{"formula": "low-density a-InGaZnO4 (ρ = 5.24 g/cm³)", "case": "O atom (bonded to 1 In and 2 Ga; 3.16 Å from the defect) at an O vacancy (charge 0; the missing O was bonded to 2 In and 2 Zn; nearest metals In at 1.7 Å, Zn at 1.9 Å, In at 2.1 Å, Zn at 2.1 Å and Ga at 3.4 Å)", "xc": "HSE06 on r2SCAN geometries", "remark": "such values missed their lab check; a learned potential made the glass", "¹⁷O quadrupolar coupling constant C_Q [MHz]": 5.16}